Computed values

Silicon incorporated on the aluminum sublattice (Si_Al) in 3R-CuAlO2 (1 in 7) was studied in WC, where its theoretical widest gap near the Fermi level equals 1.537 eV and its theoretical gap between filled and empty levels equals 0.000 eV.
Within DFT-r2SCAN, aluminum incorporated on the manganese sublattice (Al_Mn) in cubic perovskite CsMnF3 (1 in 6) (remark: doubtful: the moment doesn't fit the electron count, so bands are partly filled on this k-mesh) is found to have a theoretical widest gap near the Fermi level of 2.636 eV and a theoretical gap between filled and empty levels of 0.000 eV.
Within PBE0@PBE, neutral sulfur on the selenium site (S_Se) (site 6 of 7) in W4SSe7 in P3m1 (36-atom cell) is found to have a theoretical widest gap near the Fermi level of 1.841 eV and a theoretical gap between filled and empty levels of 1.841 eV.
KMgH3 in Pm-3m was studied in PBE0@PBE, where its theoretical widest gap near the Fermi level equals 4.243 eV and its theoretical gap between filled and empty levels equals 4.243 eV.